Simulation summary

formula  space group  functional  result
LuRhPdBi  F-43m  DFT-r2SCAN  formation energy -0.63 eV/atom
MgBe3Se4 (magnesium beryllium selenide)  I-42m, No. 121  r2SCANh  total magnetic moment per atom 0.00 μ_B/atom
CuSiO3  Pmma, No. 51  DFT-r2SCAN  maximum spin polarization of the current over all directions 0.0 %; maximum altermagnetic spin splitting 0.00 eV; mean altermagnetic band splitting 0.000 eV; altermagnetic (AM) stabilisation energy ΔE = min(E_non-AM) − min(E_AM) -0.6 meV per magnetic atom
Ba2CoFeO6 (barium cobalt iron oxide)  I4/mmm, No. 139  r2SCAN+U  formation energy -2.01 eV/atom